Q: What does RPBE//rev-vdW-DF2 give for CH3C(CH3)CH3 adsorbed on Al/Ru-terminated RuAl(110) (remark: the same calculation in rev-vdW-DF2 missed its lab check; some starts fell apart, so it may be short-lived)?
A: The formation energy (reference species: CH₄(g), H₂(g)) is 3.75 eV.

Q: What does rev-vdW-DF2 give for Al(CH₃CH(CH₂)CH₃)2 on the Al termination of Ni₂Al₃(101̄1) (remark: this method missed its lab check)?
A: The E_form (ref. Al(s), CH₄(g), H₂(g)) is 3.91 eV.

Q: What does r2SCAN+rVV10//rev-vdW-DF2 give for NH₂(ad) on a Rh(211) slab preloaded with 1.7 acac ligands per nm² (1.78 nm² cell, acac: acetylacetonate) (remark: the same calculation in rev-vdW-DF2 missed its lab check on clean surfaces; the slab's lower magnetic state isn't used)?
A: The formation energy (reference species: NH₃(g), H₂(g)) is -1.01 eV.

Task: estimate the r2SCAN+rVV10//rev-vdW-DF2 result for CoH(PF3) adsorbed on Co/Si-terminated CoSi2(110) (remark: the same calculation in rev-vdW-DF2 missed its lab check).
Answer: ΔE_form (ref. Co(s), HF(g), PH₃(g), H₂(g)) -3.78 eV

Task: estimate the HSE06+D3(BJ) result for a vacant O site near the amorphous SiO₂/monolayer MoS₂ interface (site with bonds to 2 Si in the amorphous SiO₂ layer, 4.0 Å from interface 2, E_F at the top of the monolayer MoS₂ valence band, with respect to O₂ molecules) (remark: one site in one model; not checked against measurements).
Answer: formation energy, charge state +2 6.45 eV, formation energy, charge state +1 6.31 eV and formation energy, charge state 0 5.75 eV

Q: What does DFT-r2SCAN give for an Al vacancy near the interface of Al₀.₂₅Ga₀.₇₅N strained in-plane to the GaN(0001) lattice (1.0 Å into the Al0.25Ga0.75N from interface 2, the N face, (000-1), of GaN against Al0.25Ga0.75N, at a site bonded to 4 N, Fermi level at the VBM of GaN, against fcc Al) (remark: one site in one model; not checked against measurements)?
A: The formation energy, charge state 0 is 9.37 eV, the formation energy, charge state -1 is 10.31 eV, the formation energy, charge state -2 is 11.61 eV and the formation energy, charge state -3 is 13.31 eV.

Task: estimate the HISS result for interstitial Cl in amorphous Ga-Zn oxide (Ga:Zn = 1:2) (at a site where it rests at charge -1 as a chloride ion, with Cl bonded to Zn at 2.31 Å, Zn at 2.33 Å, Fermi level at the conduction band minimum, against ½Cl2) (remark: a learned potential made the glass; not checked against measurements; one site in one model; includes a lasting rearrangement of the glass).
Answer: formation energy of the defect in the -1 charge state -2.74 eV

Q: What does r2SCAN+rVV10//rev-vdW-DF2 give for atomic Si adsorbed on Si-terminated TaSi2(10-12) precovered with 11.8 Si per nm² (slab area 1.53 × 10⁻¹⁴ cm² per cell) (remark: the same calculation in rev-vdW-DF2 missed its lab check on clean surfaces; the surface itself rearranges)?
A: The formation energy (reference species: SiH₄(g), H₂(g)) is -0.15 eV and the coverage-induced change in adsorption energy from the clean surface (positive if weaker) is 0.11 eV.

Task: estimate the DFT-r2SCAN result for the O interstitial near the SiO₂/4H-SiC(112̄0) interface (7.4 Å into the 4H-SiC from interface 2, bonded to 1 C + 2 Si at charge +2, bonded to 4 Si at charge -2, Fermi level at the VBM of 4H-SiC, against O2 molecules) (remark: one site in one model; not checked against measurements).
Answer: formation energy, charge state +1 0.99 eV, formation energy, charge state 0 0.96 eV and formation energy, charge state -1 3.98 eV

Q: What does r2SCAN+rVV10 give for a W vacancy near the amorphous HfO₂/monolayer WS₂ interface (3.1 Å into the monolayer WS2 from interface 2, at a site bonded to 6 S, Fermi level at the VBM of monolayer WS2, against bcc W) (remark: one site in one model; not converged with the cell's size; not checked against measurements)?
A: The formation energy, charge state +2 is 6.16 eV and the formation energy, charge state -4 is 12.09 eV.

Task: estimate the DFT-r2SCAN result for a near-interfacial silicon vacancy in a SiO₂/Si₀.₅Ge₀.₅ heterostructure ((001) orientation, Si₀.₅Ge₀.₅ strained in plane to match silicon) (4.9 Å into Si₀.₅Ge₀.₅ from interface 1, site bonded to 2 Ge + 2 Si, E_F at the Si₀.₅Ge₀.₅ VBM, against Si) (remark: one site in one model; not checked against measurements).
Answer: formation energy, charge state +1 3.67 eV

Q: What does optB88-vdW//rev-vdW-DF2 give for adsorbed SiH₃SiHSiH₃ on the Ni-terminated δ-phase Ni₂Si(100) slab (lattice parameters b < a < c) with a preadsorbed Cl coverage of 5.7 nm⁻² (slab area 1.05 × 10⁻¹⁴ cm² per cell) (remark: the same calculation in rev-vdW-DF2 missed its lab check on clean surfaces)?
A: The formation energy (reference species: SiH₄(g), H₂(g)) is -1.32 eV.